Computed values

With TASK, we obtain for the H-decorated V_O near the interface between amorphous Al<sub>2</sub>O<sub>3</sub> and monolayer WSe<sub>2</sub> (at a depth of 1.7 Å in amorphous Al<sub>2</sub>O<sub>3</sub> from interface 1) (remark: one site in one model; shallow levels aren't counted) a thermodynamically stable charge state over the entire 1L-WSe<sub>2</sub> band gap of 1 e.